Simulation summary

Task: estimate the r²SCAN+U result for AgCoF₃ (101̄4) [#167] (outermost layer F, subsurface AgCoF, from the bulk band edges).
Answer: CBM depth below vacuum 4.56 eV

Task: estimate the DFT-HSE06 result for the (110) surface of rock-salt SrO [Fm-3m] (ending in half a plane of SrO over SrO, from the bulk band edges).
Answer: CBM depth below vacuum -0.17 eV
Experimentally, SrO (Fm-3m) has an electron affinity of 1 eV.